Calculated properties

amorphous In-Ga-Zn oxide (In:Ga:Zn = 2:1:3), O atom (bonded to 1 In, 1 Ga and 2 Zn; 2.76 Å from the defect) at an O vacancy holding one H (charge -1; as H on metal; the missing O was bonded to 2 In, 1 Ga and 1 Zn; nearest metals In at 2.0 Å, In at 2.2 Å, Zn at 2.5 Å, Ga at 3.0 Å and Zn at 3.1 Å); LAK on r2SCAN geometries (remark: such values missed their lab check; a learned potential made the glass; metals trap two of the electrons, and in HSE06 such forms are almost never as stable as charge +1; the sign means little, as η is near 1); C_Q(¹⁷O): -2.02 MHz